Calculated properties

Calculations on WMoS2Se2 (No. 156) (uniaxial [11-20] strain of +1%) with GFN1-xTB (tight binding) yield a mh* (harmonic average over directions) of 0.647 mₑ, a strain energy per atom of 0.879 meV atom⁻¹ and a tension-positive uniaxial stress of 1.537 GPa.
With GFN1-xTB (tight binding), we obtain for Bi3TeSe2 (P-3m1) (+1.5% biaxial strain in the (0001) plane) a volume per atom of 28.3 Å³ per atom.
Calculations on ordered GaP0.5As0.5 (No. 6) (+2.4% (010) biaxial strain) with PBE yield a strain energy per atom of 11.96 meV atom⁻¹ and an avg. in-plane stress (+ = tension) of 3.437 GPa.
With PBEsol, we obtain for SnTiO2Se (No. 25) (pressure: 5 GPa) a volume per atom of 15.3 Å³ per atom.